Simulation summary

r2SCAN meta-GGA run on (100) NiCoCr4S8 surface [F-43m], top layer Ni, then Cr2S4 finished: work function = 5.37 eV
r2SCAN meta-GGA run on (110) Sr2Mn3As2O2 surface [I4/mmm], top layer MnO2 (out of Mn2O2), then Sr2MnAs2 finished: work function = 3.72 eV
r2SCAN meta-GGA run on (001) CaAg surface [Cmcm], top layer CaAg, then CaAg finished: work function = 3.03 eV
r2SCAN meta-GGA run on (101) YRh2Ge2 surface [I4/mmm], top layer Y, then Rh finished: work function = 2.82 eV